DFT results

| Compound | Symmetry | Case | Theory | Remark | Result |
|---|---|---|---|---|---|
| ZnSe | - | +2.25% shear strain between [110] and [001] | PET-OMat-S (machine-learned potential) | - | elastic strain energy 1.452 meV per atom; σ_shear 0.863 GPa |
| ZrSe2I2 | C2/m | +1% biaxial strain in the (001) plane | r2SCAN+D3(BJ) | - | elastic strain energy 1.388 meV per atom; average in-plane stress (tensile positive) 0.672 GPa |
| CaO | - | +3% shear strain between [110] and [001] | PBEsol | - | elastic strain energy 2.944 meV per atom; σ_shear 2.329 GPa |
| α-V₂O₅ | No. 59 | +3% biaxial strain in the (100) plane, other dimensions held | r²SCAN | - | elastic strain energy 10.40 meV per atom; average in-plane stress (tensile positive) 4.011 GPa |
| Heusler TaNi₂Al | - | +1% biaxial strain in the (001) plane | PET-MAD-S 1.6 (machine-learned potential) | - | elastic strain energy 1.223 meV per atom; average in-plane stress (tensile positive) 1.523 GPa |
| Ga₂Al₅P₄Sb₃ | No. 160 | +1.5% biaxial strain in the (11-20) plane | SevenNet-l3i5 (machine-learned potential) | - | elastic strain energy 3.941 meV per atom; average in-plane stress (tensile positive) 1.703 GPa |
| Hg₂Cd₃S₄Se | No. 160 | +3% biaxial strain in the (0001) plane, other dimensions held | r²SCAN | - | elastic strain energy 18.16 meV per atom; average in-plane stress (tensile positive) 3.455 GPa |
| ordered Ge₀.₂₅Si₀.₇₅ | No. 148 | +0.5% biaxial strain in the (0001) plane | PET-OMAD-S (machine-learned potential) | - | elastic strain energy 0.466 meV per atom; average in-plane stress (tensile positive) 0.797 GPa |
| CaGe₃S₄ | No. 6 | -1.2% biaxial strain in the (010) plane | LDA | doubtful: the cells may differ in a second way, such as a distortion that only some of them made, so their differences needn't come from the stated change | elastic strain energy -2.712 meV per atom |
| Pb₃Sn₂S₄Se | No. 160 | +0.8% biaxial strain in the (0001) plane | PET-OMAD-S (machine-learned potential) | - | elastic strain energy 0.575 meV per atom; average in-plane stress (tensile positive) 0.455 GPa |
| Al₆As₅Sb | No. 156 | +1.5% biaxial strain in the (0001) plane | GFN1-xTB (tight binding) | - | elastic strain energy 3.778 meV per atom; average in-plane stress (tensile positive) 1.776 GPa |
| CsRb₃TeHI | No. 44 | +4.5% shear strain between [100] and [010] | PET-MAD-S 1.6 (machine-learned potential) | - | elastic strain energy 1.699 meV per atom; σ_shear 0.276 GPa |
| RuCoAl | No. 63 | +0.8% biaxial strain in the (001) plane | PET-OMat-S (machine-learned potential) | - | elastic strain energy 1.810 meV per atom; average in-plane stress (tensile positive) 2.751 GPa |
| TiGeO4 | I-4m2 | +2.4% biaxial strain in the (001) plane | rev-vdW-DF2 | - | elastic strain energy 10.17 meV per atom; average in-plane stress (tensile positive) 5.858 GPa |
| rocksalt SnTe | - | +1% biaxial strain in the (111) plane | r²SCAN | - | elastic strain energy 1.375 meV per atom; average in-plane stress (tensile positive) 0.685 GPa |
| tetragonal PbTiO₃ | - | +1% uniaxial strain along [100] | mBEEF | - | elastic strain energy 0.507 meV per atom; uniaxial stress (tension positive) 1.307 GPa |
| TaNb₃As₂P₂ | No. 8 | -3.6% biaxial strain in the (001) plane | WC | - | elastic strain energy 41.73 meV per atom; average in-plane stress (tensile positive) -11.78 GPa |
| Li₂O | No. 62 | +2.4% biaxial strain in the (001) plane | PET-OMAD-S (machine-learned potential) | - | elastic strain energy 4.540 meV per atom; average in-plane stress (tensile positive) 3.784 GPa |
| In3BN3P | P3m1 | +2% biaxial strain in the (11-20) plane | MACE-MPA-0 (machine-learned potential) | - | elastic strain energy 6.586 meV per atom; average in-plane stress (tensile positive) 3.389 GPa |
| KGaSnS₄ | No. 82 | -1.5% biaxial strain in the (001) plane | LDA | - | elastic strain energy 1.636 meV per atom; average in-plane stress (tensile positive) -0.661 GPa |
| Sn₃Pb₃S₂Se₄ | No. 5 | +1% biaxial strain in the (010) plane | PBEsol | - | elastic strain energy 1.678 meV per atom; average in-plane stress (tensile positive) 1.004 GPa |
| ordered Mg₀.₅Hg₀.₅S | No. 115 | -2% uniaxial strain along [100] | WC | - | elastic strain energy 1.495 meV per atom; uniaxial stress (tension positive) -0.951 GPa |
| NaSbSe₂ | No. 166 | -1.5% biaxial strain in the (11-20) plane | r²SCAN | - | elastic strain energy 3.047 meV per atom; average in-plane stress (tensile positive) -1.293 GPa |
| MgSe | No. 160 | +3% uniaxial strain along [1-100], other dimensions held | revTPSS | - | elastic strain energy 5.111 meV per atom; uniaxial stress (tension positive) 2.042 GPa |
| Na₂PdH₆ | No. 225 | +1% uniaxial strain along [001] | optB88-vdW | - | elastic strain energy 0.125 meV per atom; uniaxial stress (tension positive) 0.370 GPa |
| ordered PbSe₀.₅Te₀.₅ | No. 166 | -3% biaxial strain in the (0001) plane | r²SCAN | - | elastic strain energy 12.91 meV per atom; average in-plane stress (tensile positive) -2.205 GPa |
| Ti3In | I4/mmm | -1% uniaxial strain along [001] | MACE-MPA-0 (machine-learned potential) | - | elastic strain energy 0.491 meV per atom; uniaxial stress (tension positive) -0.847 GPa |
| Ag₂SiSe₃ | No. 14 | -3.6% uniaxial strain along [010], other dimensions held | r²SCAN | - | elastic strain energy 6.671 meV per atom; uniaxial stress (tension positive) -2.564 GPa |
| PbS2 | I4/mcm | +3.6% uniaxial strain along [100], other dimensions held | LDA | - | elastic strain energy 7.604 meV per atom; uniaxial stress (tension positive) 2.948 GPa |
| tetragonal perovskite SrHfO₃ | - | +1% biaxial strain in the (001) plane | rMS-RPBEl | - | elastic strain energy 2.302 meV per atom; average in-plane stress (tensile positive) 2.887 GPa |
| Al₃GaC₂O₂ | No. 42 | +1.6% uniaxial strain along [010], other dimensions held | SCAN+rVV10 | - | elastic strain energy 2.573 meV per atom; uniaxial stress (tension positive) 4.626 GPa |
| GeBi2Te4 | R-3m | -1.5% uniaxial strain along [0001] | GFN1-xTB (tight binding) | - | elastic strain energy 0.634 meV per atom; uniaxial stress (tension positive) -0.455 GPa |